First-principles data

With HISS, we obtain for monoclinic YSO (C2/m, no. 12) (ordered Cm structure with 54% unlike-atom pairs) (remark: doubtful: it includes the strain energy of another functional's geometry) an energy relative to the Cm order with 82% unlike pairs of 292.0 meV/atom.